{"compound": "Zn2CdSe3", "space_group": "Imm2", "system": "at 2 GPa", "method": "r²SCAN", "static permittivity": 9.4}